{"formula": "polar o-HfO₂ with 6.25% of the cations replaced by Ce", "case": "epitaxial constraint: polar phase (111), biaxial strain +3%, orientation of lowest energy for this phase, 1 SQS, Hf₃₀Ce₂O₆₄", "xc": "LDA", "remark": "not checked against measurements", "smallest pseudocubic lattice constant [Å]": 5.074, "second-longest pseudocubic lattice parameter [Å]": 5.076, "max(a_pc, b_pc, c_pc) [Å]": 5.265}